Simulation summary

compound	symmetry	case	functional	result
CsV7Mo2Sn7Sb4	Cmmm	-	a learned potential, on a structure that the potential relaxed and DFT didn't	volume by a learned potential, on a structure that it relaxed and DFT didn't 22.81 Å³ per atom; formation energy by a learned potential, on a structure that it relaxed and DFT didn't -0.196 eV per atom; energy above rivals by a learned potential, on a structure that it relaxed and DFT didn't 35 meV per atom
orthorhombic Ti₂Zr₃Si₃	Pnma	(111) slab	r2SCAN meta-GGA	work function 3.76 eV
trigonal Pt₃Ni	P3̄m1	-	r2SCAN meta-GGA	largest atomic moment 1.19 μB; magnetisation 0.00 T; size of the spin polarisation at Fermi level 0.00 %; lead of parallel spins over the best other order -28 meV per magnetic atom
BiCu2SbS4	Pmn21	-	r2SCAN+rVV10	magnetic moment 0.00 μB per atom
orthorhombic LiOH·H₂O	C222₁	-	r2SCAN+rVV10	magnetic moment 0.00 μB per atom
TaRu8Rh19	P3m1	-	r2SCAN meta-GGA	formation energy -0.08 eV per atom
Sr2La6O9	R-3m	-	r2SCAN meta-GGA	volume 18.9 Å³ per atom
orthorhombic PtFeB	Cmcm	(010) slab, slab: large	r2SCAN meta-GGA	adsorption energy of F by r2SCAN -0.07 eV